| formula | case | method | remark | result |
|---|---|---|---|---|
| hydroxyl-covered (-111) face of monoclinic-phase HfO<sub>2</sub> with 2.3 singly coordinated and 2.3 bridging OH species per nm² | reaction O-H* + Ru(tmm)(CO)3 → O-Ru(CO)3(tmm·H)* (Ru(tmm)(CO)3 = tricarbonyl(trimethylenemethane)ruthenium), A = 1.31 nm², P = 10 Pa | transition-state theory on optB88-vdW//r2SCAN+rVV10 | r2SCAN+rVV10 missed its lab check on sticking probabilities; a lower path may exist; includes a surface proton's move; the adsorbed and transition states count from slightly different forms of the surface; the product can fall back, so it assumes a further step that takes 1 s; the reference surface relaxed to a lower form; the surface rearranged as it relaxed; with estimated vibrations | lg(r<sub>net</sub> / s⁻¹) per site, competing pathways excluded, T = 150 °C -8.8; lg(r<sub>net</sub> / s⁻¹) per site, competing pathways excluded, T = 250 °C -10.1; lg(r<sub>net</sub> / s⁻¹) per site, competing pathways excluded, T = 350 °C -10.9; lg(r<sub>net</sub> / s⁻¹) per site, competing pathways excluded, T = 450 °C -11.5 |
| amorphous SiO2 with 4.1 OH per nm² | reaction O-[C10H23Si]* + Ru(EtCp)2 → O-Ru(EtCp)* + [C10H23Si]EtCp (Ru(EtCp)2 = bis(ethylcyclopentadienyl)ruthenium) at a full inhibitor layer of (dimethylamino)dimethyl(octyl)silane (bound by SiMe2(nOct)(NMe2) + H* → SiC10H23* + C2H7N; 2.8 per nm²), less one molecule per cell,, 1.45 nm² cell, gas at 10 Pa | transition-state theory on r2SCAN+rVV10 | not checked against measurements; from a constrained structure, not a true saddle; one patch of a glass that a learned potential made; the final products' energy is unknown; the reference layer relaxed to a lower form; the slab has a lower form; with estimated vibrations | lg(r<sub>net</sub> / s⁻¹) per site, competing pathways excluded, T = 150 °C -60.5; lg(r<sub>net</sub> / s⁻¹) per site, competing pathways excluded, T = 250 °C -49.6; lg(r<sub>net</sub> / s⁻¹) per site, competing pathways excluded, T = 350 °C -42.2 |
| Ru(0001) (clean surface) | reaction RuO4 → RuO3* + O* at a full inhibitor layer of benzenethiol (bound by PhSH → C6H5S* + ½ H2; 1.9 per nm²), less one molecule per cell,, A = 1.57 nm², P = 10 Pa | transition-state theory on optB88-vdW//r2SCAN+rVV10 | not checked against measurements; from a constrained structure, not a true saddle; its electronic state is in doubt; with estimated vibrations | lg(r<sub>net</sub> / s⁻¹) per site, competing pathways excluded, T = 150 °C 4.3; lg(r<sub>net</sub> / s⁻¹) per site, competing pathways excluded, T = 250 °C 4.3; lg(r<sub>net</sub> / s⁻¹) per site, competing pathways excluded, T = 350 °C 4.2 |
| bare TiN(100) | reaction CH3O3S* → CH3O2S* + O* at a full inhibitor layer of methanesulfonic acid (bound by MeSO3H → CH3SO3* + ½ H2; 5.6 per nm²), 1.78 nm² cell | transition-state theory on rev-vdW-DF2//r2SCAN+rVV10 | r2SCAN+rVV10 missed its lab check on layers' densities and losses; faster ways of decomposing weren't searched; the product can fall back, so it assumes a further step that takes 1 s; the products may lie far above their lowest places; with estimated vibrations | lg(r<sub>net</sub> / s⁻¹) per site, competing pathways excluded, T = 150 °C -17.1; lg(r<sub>net</sub> / s⁻¹) per site, competing pathways excluded, T = 250 °C -13.8; lg(r<sub>net</sub> / s⁻¹) per site, competing pathways excluded, T = 350 °C -11.5; lg(r<sub>net</sub> / s⁻¹) per site, competing pathways excluded, T = 450 °C -9.9 |
| amorphous MoO<sub>3</sub>, OH coverage 4.1 nm⁻² (native MoOx model) | reaction Ru(EtCp)2 → C14H17Ru* + H* (by C-H scission; Ru(EtCp)2 = bis(ethylcyclopentadienyl)ruthenium) at a full inhibitor layer of pyridine (bound by pyridine → C5H4N* + H*; 2.0 per nm²), A = 1.46 nm², P = 10 Pa | transition-state theory on r2SCAN+rVV10 | not checked against measurements; a higher saddle may lie on the way; a structure isn't fully relaxed; from a constrained structure, not a true saddle; its electronic state is in doubt; one patch of a glass that a learned potential made; the product can fall back, so it assumes a further step that takes 1 s; with estimated vibrations | lg(r<sub>net</sub> / s⁻¹) per site, competing pathways excluded, T = 150 °C -34.5; lg(r<sub>net</sub> / s⁻¹) per site, competing pathways excluded, T = 250 °C -28.2; lg(r<sub>net</sub> / s⁻¹) per site, competing pathways excluded, T = 350 °C -25.3 |
| a-Si<sub>3</sub>N<sub>4</sub> with 4.3 NH<sub>2</sub>/nm² and 4.3 NH/nm² | reaction N-H* + MoCl5 → N-MoCl4* + HCl at a full inhibitor layer of phenol (bound by phenol → C6H5O* + H*; 1.7 per nm²), A = 1.16 nm², P = 10 Pa | transition-state theory on r2SCAN+rVV10 | not checked against measurements; its edge-sharing tetrahedra may be unusually reactive; one patch of a glass that a learned potential made; the slab has a lower form; with estimated vibrations | lg(r<sub>net</sub> / s⁻¹) per site, competing pathways excluded, T = 250 °C 3.0; lg(r<sub>net</sub> / s⁻¹) per site, competing pathways excluded, T = 400 °C 2.0; lg(r<sub>net</sub> / s⁻¹) per site, competing pathways excluded, T = 550 °C 1.3 |
| Cu(111) (clean surface) | reaction Ru(dmpd)2 → C14H21Ru* + H* (by C-H scission; Ru(dmpd)2 = bis(2,4-dimethylpentadienyl)ruthenium) at a full inhibitor layer of aniline (bound by aniline → C6H6N* + ½ H2; 5.4 per nm²), A = 1.48 nm², P = 10 Pa | transition-state theory on r2SCAN+rVV10 | not checked against measurements; a surface atom is drawn up, over an unknown barrier; from a constrained structure, not a true saddle; the final products' energy is unknown; with estimated vibrations | lg(r<sub>net</sub> / s⁻¹) per site, competing pathways excluded, T = 150 °C -39.1; lg(r<sub>net</sub> / s⁻¹) per site, competing pathways excluded, T = 250 °C -31.8; lg(r<sub>net</sub> / s⁻¹) per site, competing pathways excluded, T = 350 °C -26.8 |
| Cu2O(100) with 5.6 bridging OH per nm² (a model of copper's native oxide), carrying the product of Mo(cht)(CO)3 → Mo(cht)(CO)2* + CO | reaction Mo(cht)(CO)2* + H2 → Mo(cht)(CO)2(H2) (which leaves the surface), A = 1.43 nm², P = 10 Pa | transition-state theory on optB88-vdW//r2SCAN+rVV10 | not checked against measurements; the reference surface relaxed to a lower form | lg(r<sub>net</sub> / s⁻¹) per site, competing pathways excluded, T = 150 °C -5.6; lg(r<sub>net</sub> / s⁻¹) per site, competing pathways excluded, T = 250 °C -3.7; lg(r<sub>net</sub> / s⁻¹) per site, competing pathways excluded, T = 350 °C -2.5; lg(r<sub>net</sub> / s⁻¹) per site, competing pathways excluded, T = 450 °C -1.6 |
| amorphous WO<sub>3</sub> slab with 4.1 OH per nm², standing in for the native oxide on W, on which O-H* + MoO<sub>2</sub>Br<sub>2</sub> → O-MoO<sub>2</sub>Br* + HBr has taken place | reaction MoO2Br* + H2 → MoHO2* + HBr, A = 1.46 nm², P = 10 Pa | transition-state theory on ωB97M-V//r2SCAN+rVV10 | not checked against measurements; one patch of a glass that a learned potential made | lg(r<sub>net</sub> / s⁻¹) per site, competing pathways excluded, T = 150 °C -9.1; lg(r<sub>net</sub> / s⁻¹) per site, competing pathways excluded, T = 250 °C -6.9; lg(r<sub>net</sub> / s⁻¹) per site, competing pathways excluded, T = 350 °C -5.4; lg(r<sub>net</sub> / s⁻¹) per site, competing pathways excluded, T = 450 °C -4.3 |
| bare CoSi<sub>2</sub>(111) slab with a Si-Co-Si top trilayer | reaction HfCl4 → HfCl3* + Cl* at a full inhibitor layer of butanethiol (bound by BuSH → C4H9S* + H*; 3.6 per nm²), less one molecule per cell,, A = 1.10 nm², P = 10 Pa | transition-state theory on rev-vdW-DF2//r2SCAN+rVV10 | not checked against measurements; from a constrained structure, not a true saddle; the product can fall back, so it assumes a further step that takes 1 s; the top may be a constrained point on the way into the layer; with estimated vibrations | lg(r<sub>net</sub> / s⁻¹) per site, competing pathways excluded, T = 150 °C -6.0; lg(r<sub>net</sub> / s⁻¹) per site, competing pathways excluded, T = 250 °C -7.3; lg(r<sub>net</sub> / s⁻¹) per site, competing pathways excluded, T = 350 °C -8.2 |
| AlN(0001), with NH2 on three in four of the top Al atoms and NH3 on the rest, carrying the product of N-H* + Mo(NMe2)4 → N-Mo(NMe2)3* + HNMe2 | reaction Mo(NMe2)3* + H2 → MoH(NMe2)2* + HNMe2, A = 1.00 nm², P = 10 Pa | transition-state theory on HSE06-D3(BJ)//r2SCAN+rVV10 | not checked against measurements; the polar slab has an unscreened field; the precursor's own reaction is doubtful; the reference surface relaxed to a lower form | lg(r<sub>net</sub> / s⁻¹) per site, competing pathways excluded, T = 150 °C -11.5; lg(r<sub>net</sub> / s⁻¹) per site, competing pathways excluded, T = 250 °C -8.9; lg(r<sub>net</sub> / s⁻¹) per site, competing pathways excluded, T = 350 °C -7.0; lg(r<sub>net</sub> / s⁻¹) per site, competing pathways excluded, T = 450 °C -5.7 |
| Mo(110) (clean surface) | reaction C8H10N* + H2 → PhNMe2 + H* at a full inhibitor layer of N,N-dimethylaniline (bound by PhNMe2 → C8H10N* + ½ H2; 2.0 per nm²), A = 1.54 nm², P = 10 Pa | transition-state theory on r2SCAN+rVV10 | this method missed its lab check on layers' densities and losses; the loss may only thin the layer | lg(r<sub>net</sub> / s⁻¹) per site, competing pathways excluded, T = 150 °C -26.3; lg(r<sub>net</sub> / s⁻¹) per site, competing pathways excluded, T = 250 °C -17.3; lg(r<sub>net</sub> / s⁻¹) per site, competing pathways excluded, T = 350 °C -11.4; lg(r<sub>net</sub> / s⁻¹) per site, competing pathways excluded, T = 450 °C -7.8 |